Computed values

Within optB88-vdW, a two-dimensional structure of rhombohedral diantimony trisulfide [No. 166] (thickness of 3 layers) is found to have an average electron effective mass of 0.15 m_0.
A sheet of PbBr2 [P63mc] (2 layers) was studied in r2SCAN+rVV10, where its average electron effective mass equals 0.33 m_0.
monoclinic InGaBAl3N6 [No. 8] was studied in SCAN (remark: doubtful: the cells may differ in a second way, such as a distortion that only some of them made, so their differences needn't come from the stated change), where its average electron effective mass equals 0.28 m_0.
tetragonal potassium chloropalladite [No. 123] was studied in GGA-PBEsol, where its average electron effective mass equals 0.99 m_0.
orthorhombic Zn2BeCd2Mg3S8 [No. 35] was studied in r²SCAN, where its average electron effective mass equals 0.24 m_0.
A two-dimensional structure of α-platinic oxide [No. 164] (thickness of 2 layers) was studied in vdW-DF-C09, where its average electron effective mass equals 1.04 m_0.
cubic Cd4SeS3 [No. 215] was studied in r²SCAN, where its average electron effective mass equals 0.13 m_0.
Within LAK, tetragonal Ga2YLaO6 [No. 121] is found to have an average electron effective mass of 0.75 m_0.
trigonal GaInSe2 [No. 164] was studied in PBE+D3(BJ), where its average electron effective mass equals 0.08 m_0.
Within GGA-PBEsol, Ba3B6SnGeO16 [P1] is found to have an average electron effective mass of 0.76 m_0.
Within rSCAN, hexagonal GaInTe2 [No. 187] is found to have an average electron effective mass of 0.27 m_0.
monoclinic Al2In2AsP2Sb [No. 6] was studied in GGA-PBEsol, where its average electron effective mass equals 0.08 m_0.
Within DFT-LDA, monoclinic Ta4Rb3KO12 [No. 8] is found to have an average electron effective mass of 2.83 m_0.
cubic Al4AsP3 [No. 215] was studied in PBEsol+D3, where its average electron effective mass equals 0.29 m_0.
Mg6S4TeSe [P3] was studied in PBE+D3(BJ), where its average electron effective mass equals 0.23 m_0.
Within GGA-PBEsol, monoclinic SnZr2GeSi2N8 [No. 6] is found to have an average electron effective mass of 0.37 m_0.